Q: What does r2SCAN+rVV10 give for HgZnPo2 in P3_221 (no spin)?
A: The D_calc is 9.28 g/cc and the atomisation energy per atom is 1.93 eV/atom.

Q: What does r2SCAN meta-GGA give for CsCuZn2Se3 in P222_1?
A: The D_calc is 5.24 g/cc, the formation energy with respect to competing phases is 62 meV/atom and the atomisation energy per atom is 2.97 eV/atom.